{"formula": "trigonal Ga3 Ni2", "sg": "P-3m1, No. 164", "case": "cell and coordinates from the r²SCAN meta-GGA", "xc": "HSE06 + Boltzmann transport with a constant mean free path", "remark": "the same calculation in r2SCAN missed its lab check", "Hall carrier concentration n_H at 295 K (from the magnitude of the mean R_H) [×10²² cm⁻³]": 3.40, "Hall mobility at 295 K normalized to a 1 nm mean free path [cm2/V·s]": 1.45}